{"compound": "tetragonal BTO", "system": "barium-site strontium, site fraction 1/8", "method": "HSE06 hybrid DFT", "remark": "doubtful: it includes the strain energy of another functional's geometry", "energy of substitution [eV]": -0.14}
{"compound": "kotulskite (palladium monotelluride)", "space_group": "P6_3/mmc", "system": "palladium-site magnesium, site fraction 1/16", "method": "PET-OMat-S (machine-learned potential)", "energy of substitution [eV]": -0.51}